{"compound": "tetragonal Pb₂RuSnO₆", "space_group": "P4/mmm, #123", "system": "under an applied pressure of 15 GPa", "method": "MACE-MPA-0 (machine-learned potential)", "cell volume per atom [Å³/atom]": 12}
{"compound": "ZrNbN2", "space_group": "P4/mmm", "system": "-1.5% biaxial strain in the (001) plane", "method": "GGA-PBEsol", "theoretical VBM–CBM gap [eV]": 0.0}
{"compound": "hexagonal LiBeBi", "space_group": "P6₃/mmc, #194", "method": "GGA-PBE", "hole eff. mass (directional harmonic avg.) [m0]": 0.196, "Hill shear modulus [GPa]": 20.73, "Young's modulus (Voigt–Reuss–Hill average) [GPa]": 51.58, "stiffness matrix element C11 [GPa]": 121.8, "stiffness matrix element C12 [GPa]": 37.34}
{"compound": "cubic ZrZn₃", "space_group": "Pm3̄m, #221", "system": "constrained to the TiZn₃ lattice", "method": "DFT-LDA", "bulk elastic modulus [GPa]": 199}
{"compound": "trigonal CSi₅", "space_group": "P3m1, #156", "method": "PW91", "density of states within about 0.2 eV of the Fermi energy [states/eV per atom]": 0.105}
{"compound": "Sr2TiMnO6", "space_group": "P4/mmm", "system": "+1% uniaxial strain along [100]", "method": "GGA-PBEsol", "remark": "not the ground state", "cell volume per atom [Å³/atom]": 12}
{"compound": "monoclinic PdPt₃Ge₂Si₂", "space_group": "Pm, #6", "system": "(001) biaxial strain, ε = +1.2%", "method": "GGA-PBE", "density of states within about 0.2 eV of the Fermi energy [states/eV per atom]": 0.257, "energy relative to the unstrained structure [meV atom⁻¹]": 2.844, "average of the two in-plane principal stresses (tension taken as positive) [GPa]": 2.380}
{"compound": "tetragonal YNbO₄", "space_group": "P4̄m2, #115", "method": "rSCAN", "remark": "doubtful: it includes the strain energy of another functional's geometry", "E_form [eV/atom]": -3.3}